r2SCAN predicts that trigonal Pt3Au intermetallic [P-3m1, #164] has an energy of formation of 0.01 eV per atom.

r2SCAN+U+rVV10 predicts that Co3Mn4O14 [R3] has an energy of formation of -1.35 eV per atom.

PBEsol gives monoclinic strontium rhodium oxide (SrRh3O6) [P2_1/m, #11] an energy of formation of -1.26 eV per atom.

PBEsol gives tetragonal ordered BaSc2OsSn0.5Ge0.5 [P4/nmm, #129] an energy of formation of -0.59 eV per atom.